Q: What does PBE give for the (100) surface of HfNi2Si2 (I4/mmm) (5.6 Å film)?
A: The surface energy is 2.21 J/m2.

Q: What does PBE give for the ordered In0.5Al0.5N (11-20) surface (P3m1, #156) (5.0 Å thin film)?
A: The surface energy is 1.48 J/m2.

Q: What does r2SCAN give for the (11-20) surface of GeSi4C (P3m1) (5.5 Å film) (remark: doubtful: it includes the strain energy of another functional's geometry)?
A: The surface energy is 1.19 J/m2.

Q: What does PBEsol give for the MnRuP2 (100) surface (Pmn2_1, #31) (4.4 Å thin film) (remark: doubtful)?
A: The surface energy is 2.09 J/m2.

Q: What does PBEsol give for the (010) surface plane of lautite (CuAsS) (3.8 Å thin film)?
A: The surface energy is 0.45 J/m2.

Task: estimate the MACE-MPA-0 (machine-learned potential) result for the AlB2P3 (110) surface (Cmc2_1, #36) (15.5 Å thin film).
Answer: surface energy 0.83 J/m2

Q: What does PET-OMat-S (machine-learned potential) give for the orthorhombic Ag3Sn (100) surface (7.2 Å thin film)?
A: The surface energy is 0.55 J/m2.

Q: What does PBE give for the In2GaAl2As5 (11-20) surface (R3m, #160) (8.4 Å thin film)?
A: The surface energy is 0.51 J/m2.

Q: What does PET-OMAD-S (machine-learned potential) give for the (110) surface of tetragonal WSi2 (I4/mmm) (6.9 Å film)?
A: The surface energy is 2.30 J/m2.

Task: estimate the LDA result for the Ba2SrSi6 (010) surface (C2/m, #12) (4.0 Å thin film) (remark: doubtful: it includes the strain energy of another functional's geometry).
Answer: surface energy 0.90 J/m2

Task: estimate the PBEsol result for the (010) surface of IrCo5 (Cmmm) (21.0 Å film).
Answer: surface energy 3.03 J/m2

Q: What does MS2 give for the tetragonal lead tungstate (001) surface (6.0 Å thin film) (remark: doubtful: it includes the strain energy of another functional's geometry)?
A: The surface energy is 0.37 J/m2.

Task: estimate the PBEsol result for the ordered W0.5Mo0.5 (010) surface (Cmmm, #65) (6.7 Å thin film).
Answer: surface energy 3.44 J/m2

Task: estimate the SevenNet-l3i5 (machine-learned potential) result for the (010) surface of SnGeSiN4 (P21/m) (6.2 Å film).
Answer: surface energy 1.62 J/m2

Q: What does LAK give for the K4ZnP2 (11-20) surface (R-3m, #166) (8.5 Å thin film) (remark: doubtful: it includes the strain energy of another functional's geometry)?
A: The surface energy is 0.37 J/m2.

Q: What does PET-OMat-S (machine-learned potential) give for the FePdSi2 (100) surface (P2_1, #4) (13.9 Å thin film)?
A: The surface energy is 1.07 J/m2.

Task: estimate the PET-OMat-S (machine-learned potential) result for the IrCu5Al4 (010) surface (C2/m, #12) (6.0 Å thin film).
Answer: surface energy 1.37 J/m2

Task: estimate the PBEsol result for the PtCoSi4 (11-20) surface (R-3m, #166) (5.8 Å thin film).
Answer: surface energy 1.63 J/m2

Q: What does r2SCAN give for the BaAg2S2 (10-11) surface (P-3m1, #164) (13.5 Å thin film) (remark: doubtful: it includes the strain energy of another functional's geometry)?
A: The surface energy is 0.65 J/m2.

Q: What does PBEsol give for the RhWO2S2 (010) surface (Cmmm, #65) (12.0 Å thin film)?
A: The surface energy is 0.74 J/m2.

Task: estimate the PBEsol result for the Ga2AlSbAs2 (11-20) surface (P3m1, #156) (4.1 Å thin film).
Answer: surface energy 0.53 J/m2

Q: What does PBE give for the CoNiSi4 (11-20) surface (R-3m, #166) (7.6 Å thin film)?
A: The surface energy is 1.48 J/m2.

Q: What does PBEsol give for the In2CTe (11-20) surface (R3m, #160) (5.9 Å thin film)?
A: The surface energy is 0.65 J/m2.

Q: What does PBEsol give for the YSc2In2N5 (110) surface (C2/m, #12) (9.4 Å thin film) (remark: doubtful: it includes the strain energy of another functional's geometry)?
A: The surface energy is 1.99 J/m2.